First-principles data

crystal	symmetry	system	theory	remark	result
ZnInGaO4	#160	indium-site cerium, ordered host, defect charge +1, defect density 1E20/cm³, carrier scattering of phonons omitted, direction-averaged	r2SCAN + T-matrix and Boltzmann transport	this method missed its lab check on dopants that give free carriers; the defect's scattering is probably a little low; the real, disordered material conducts heat much less well; probably a little high, from the phonon mesh	reduction in lattice thermal conductivity at 300 K 7.8 %; increase in thermal resistivity at 300 K 3.5 m K/kW
4H-SiC	-	silicon-site niobium, 4H, Si(k) site, neutral charge state, 1 unpaired electron, defect concentration 1 × 10²⁰ cm⁻³, directionally averaged	HSE06 (partly with r2SCAN force constants) + T-matrix and Boltzmann transport	the same calculation in r2SCAN missed its lab check; leaves out scattering by the defect's spin or reorientation; rough, as its electronic state depends on the k-points; the force constants are rough	reduction in lattice thermal conductivity at 300 K 73 %; increase in thermal resistivity at 300 K 5.6 m K/kW
α-Al2O3	-	interstitial phosphorus, q = -1, defect density 1×10²⁰ cm⁻³, without phonon-carrier scattering, orientational average	r2SCAN + T-matrix and Boltzmann transport	this method missed its lab check on dopants that give free carriers; the defect's scattering is probably a little low	reduction in lattice thermal conductivity at 300 K 38 %; increase in thermal resistivity at 300 K 15 m K/kW
bixbyite In2O3	#206	indium-site gold, In position of site symmetry S6, charge state 0, defect density 1E20/cm³	r2SCAN + T-matrix and Boltzmann transport	this method missed its lab check	reduction in lattice thermal conductivity at 300 K 12 %; increase in thermal resistivity at 300 K 11 m K/kW
β-Si3N4	-	silicon-site iridium, q = +1, defect density 1×10²⁰ cm⁻³, without phonon-carrier scattering, orientational average	HSE06 (partly with r2SCAN force constants) + T-matrix and Boltzmann transport	the same calculation in r2SCAN missed its lab check on dopants that give free carriers; the defect's scattering is probably a little low; this method makes the pure crystal's conductivity far too high; a defect's relative effect may be much too large	reduction in lattice thermal conductivity at 300 K 74 %
wurtzite GaN	#186	gallium-site chromium, charge state 0, 3 unpaired spins, defect concentration 1e20 cm⁻³, isotropic average	HSE06 (partly with r2SCAN force constants) + T-matrix and Boltzmann transport	the same calculation in r2SCAN missed its lab check; leaves out scattering by the defect's spin or reorientation; from a small supercell, whose images affect the defect strongly; the force constants are rough	reduction in lattice thermal conductivity at 300 K 44 %; increase in thermal resistivity at 300 K 3.3 m K/kW
zinc-blende GeSi	-	germanium-site sulfur, ordered structure, neutral charge state, defect concentration 1×10²⁰ cm⁻³	PBEsol (partly with r2SCAN force constants) + T-matrix and Boltzmann transport	the same calculation in r2SCAN missed its lab check; rough, as its electronic state depends on the k-points; the real, disordered material conducts heat much less well; the force constants are rough	reduction in lattice thermal conductivity at 300 K 75 %; increase in thermal resistivity at 300 K 28 m K/kW
C	Fd-3m	Se on C's site, charge +1, 1 unpaired electron, no free-carrier scattering, 1e20 defects/cm³	PBEsol (partly with r2SCAN force constants) + T-matrix and Boltzmann transport	the same calculation in r2SCAN missed its lab check on dopants that give free carriers; leaves out scattering by the defect's spin or reorientation; from a small supercell, whose images affect the defect strongly	reduction in lattice thermal conductivity at 300 K 86 %; increase in thermal resistivity at 300 K 2.6 m K/kW
β-Ga2O3	#12	gallium-site strontium, 1×10²⁰ defects per cm³ on octahedral gallium sites, each of charge -1, ignoring scattering by free electrons and holes, mean over crystal directions	r2SCAN + T-matrix and Boltzmann transport	this method missed its lab check on dopants that give free carriers; the defect's scattering is probably a little low; probably a little high, from the phonon mesh	reduction in lattice thermal conductivity at 300 K 25 %; increase in thermal resistivity at 300 K 18 m K/kW
periclase (MgO)	-	interstitial zinc, charge state 0, 1×10²⁰ defects per cm³	PBEsol (partly with r2SCAN force constants) + T-matrix and Boltzmann transport	the same calculation in r2SCAN missed its lab check	reduction in lattice thermal conductivity at 300 K 45 %; increase in thermal resistivity at 300 K 15 m K/kW
zinc-blende ZnSe	F-43m	interstitial Fe, charge +1, 3 unpaired electrons, no free-carrier scattering, 1e20 defects/cm³	HSE06 (partly with r2SCAN force constants) + T-matrix and Boltzmann transport	the same calculation in r2SCAN missed its lab check on dopants that give free carriers; the defect's scattering is probably a little low; leaves out scattering by the defect's spin or reorientation	reduction in lattice thermal conductivity at 300 K 22 %; increase in thermal resistivity at 300 K 16 m K/kW
c-Si	-	substitutional iodine impurity, 1 × 10²⁰ cm⁻³ defects in the +2 charge state, 1 unpaired electron each, excluding scattering by free carriers	r2SCAN + T-matrix and Boltzmann transport	this method missed its lab check on dopants that give free carriers; leaves out scattering by the defect's spin or reorientation	reduction in lattice thermal conductivity at 300 K 67 %; increase in thermal resistivity at 300 K 12 m K/kW